First-principles data

| crystal | symmetry | case | method | remark | result |
|---|---|---|---|---|---|
| reactant complex of the gas-phase protolysis MoO2(acac)2 + CH3CH(CH3)OH → MoO2(CH3CH(CH3)O)(acac) + Hacac | - | singlet; Hacac: acetylacetone (enol), acac: acetylacetonate | PW6B95-D3(BJ)//ωB97X-D3(BJ) | not checked against measurements | relative enthalpy at 298 K (vs. separated reactants) -37.5 kJ mol⁻¹ |
| Ga on Al's site near the interface of amorphous Al2O3 on amorphous InGa3Zn2O8 | - | 0.3 Å into the amorphous Al2O3 from interface 2, at a site bonded to 4 O | hybrid DFT (HSE06) | one site in one model; a metastable level; involves a charge at which the stack's own anions bond to each other; this method missed its lab check; includes rebonding | mass-weighted distortion ΔQ (+2/+1) 12.5 amu^½ Å |
| InGaZnO₄ | P2/m | W on the In site paired with Li on the Zn site, Ga and Zn ordered in rows, charge +1, spin 1/2, on the In site with 6 O at a mean 2.19 Å, about C1 symmetry, nucleus: In with 6 O at 2.13 to 2.29 Å, 3.34 Å from the atom with the most spin | PBEsol on HSE06 geometries | sensitive to the k-mesh; the isotropic part lacks core polarization | Fermi contact hyperfine parameter a of ¹¹⁵In 738 MHz; axial hyperfine parameter b for indium-115 (with A∥ = a + 2b) 6.42 MHz |
| gas-phase dissociation V(NtBu)Br3⁺ → V(NtBu)Br2 + Br⁺ | - | - | ωB97M-V//ωB97X-D3(BJ) | not checked against measurements; far from the other functionals; the double hybrid and the other functionals disagree | E_diss at 0 K 4.75 eV |
| dissociation of adsorbed Al(CH₃)₂Cl into Al(CH₃)₂* and Cl* on the Al/Co-terminated (110) surface of CoAl at a Cl precoverage of 6.6 nm⁻² | - | 0.91 nm² cell | r2SCAN+rVV10//rev-vdW-DF2 | the same calculation in rev-vdW-DF2 missed its lab check on clean surfaces' barriers; the energy of spin polarization is rev-vdW-DF2's; the program warned about an electronic state; the layer rearranges into a higher form than its reference, and a lower one may exist; any barrier to entering the layer is left out; no saddle, and the path may rise further; the slab's lower magnetic state isn't used | maximum energy along the proposed reaction path, relative to the gas-phase reactant 0.09 eV |
| β-PbF2(111) | - | reaction PbBr* + F* + HBr(g) → PbBr2* + HF(g) at a top Pb atom (originally bonded to 7 F), 1.35 nm² cell | ωB97M-V//r2SCAN+rVV10 | not checked against measurements; may include a rearrangement of the surface | reaction energy of the ligand's uptake -0.66 eV |
| an O vacancy with added H near the interface of amorphous SiO2 on β-Ga2O3(-201) | - | 1.0 Å into the β-Ga2O3 from interface 1 | hybrid DFT (HSE06) | one site in one model | total spin moment in charge state +1 0.00 Bohr magnetons; minimum bond length at the H atom (H–Si bond), charge state +1 1.494 angstrom; net atomic charge on the H atom from IAO population analysis, charge state +1 -0.23 e |
| gaseous ZrMeCl | - | name: chloro(methyl)zirconium | binary-encounter-Bethe (BEB) theory on G0W0 levels//ωB97X-D3(BJ) | not checked against measurements; a ground state's spin is unsure | peak electron-impact total ionization cross section (TICS) 13.2 Å²; incident electron energy at maximum ionization cross section 62 eV |